Computed values

* InSb3S6 (P21/m, #11), two-dimensional structure, thickness of 2 layers: rVV10 (remark: doubtful: the cells may differ in a second way, such as a distortion that only some of them made, so their differences needn't come from the stated change) conduction-band effective mass 0.39 m₀
* Nb3TeCl7 (P-3m1, #164): HSE06+D3(BJ) conduction-band effective mass 4.24 m₀
* Zr4Pt4SnGeSi2 (Pm, #6): GGA-PBEsol conduction-band effective mass 1.04 m₀
* Cu2SnCl6 (R3, #146), two-dimensional structure, thickness of 2 layers: HISS conduction-band effective mass 0.66 m₀
* ZnHfN2 (I-42d, #122): r2SCAN+D3(BJ)+SOC conduction-band effective mass 0.62 m₀
* H3OBr (R3m, #160), two-dimensional structure, 1 layer thick: HSE06+D3 conduction-band effective mass 0.55 m₀
* SnTeS4 (C2/m), sheet, 2 layers: rVV10 conduction-band effective mass 0.44 m₀
* AgCd2TlS4 (I-42m, #121): HSE conduction-band effective mass 0.14 m₀